Simulation summary

| Crystal | Space group | System | Functional | Remark | Result | lab value |
|---|---|---|---|---|---|---|
| GaTaSe4 | P2/m | +3% uniaxial strain along [001] | PBE+D3(BJ) | - | N(E) within ~0.2 eV of EF 0.300 states/eV per atom; E_strain 4.959 meV/atom; uniaxial stress (+ tensile, − compressive) 2.442 GPa | - |
| O6 Ru1 Sn1 Sr2 | I4/m, #87 | (100) plane strained biaxially by -1% | BLYP | not the ground state | calculated band gap Eg 0.00 eV | - |
| Ir1 Mn2 Pd1 | C2/m, #12 | (001) plane strained biaxially by +1% | MACE-MPA-0 (machine-learned potential) | - | E_strain 1.888 meV/atom; half-trace of the in-plane stress tensor (compression negative) 2.026 GPa | - |
| Ca2 Hf1 O6 Te1 | C2/m, #12 | - | DFT-PBEsol | doubtful: it includes the strain energy of another functional's geometry | enthalpy of formation -2.61 eV atom⁻¹ | - |
| Pt1 Se1 Te1 | P3m1, #156 | - | PBE+D3(BJ) | - | Debye temperature from elastic wave velocities 239.8 K | - |
| ordered SnS0.2Se0.2Te0.6 | I4mm, #107 | - | PET-OMAD-S (machine-learned potential) | - | volume per atom 28.7 Å^3/atom | - |
| AlB2-type titanium diboride | P6/mmm, #191 | at a pressure of 16 GPa | CHGNet 0.3.0 (machine-learned potential) | without LO-TO splitting | top zone-centre optical mode 646 1/cm | - |
| Ga1 In1 N1 Sb1 | R3m, #160 | - | rev-vdW-DF2 | doubtful | avg. Fermi velocity vF 10.66 10⁵ m/s | - |
| Ir2 La1 | Fd-3m, #227 | under uniaxial strain of +2.4% in the [110] direction | DFT-PBEsol | - | calculated band gap Eg 0.00 eV | unstrained Ir2 La1 (Fd-3m): band gap 0 eV (a metal, no gap) |
| Ag1 P2 Ta1 | R-3m, #166 | at a pressure of 2.5 GPa | DFT-PBE | - | volume per atom 17.1 Å^3/atom | - |
| V2NbCN2 | Pm | - | DFT-r2SCAN | - | N(E) within ~0.2 eV of EF 0.220 states/eV per atom | - |
| Hf2 K1 O6 Sc1 | Amm2, #38 | - | DFT-PBEsol | - | calculated band gap Eg 3.40 eV | - |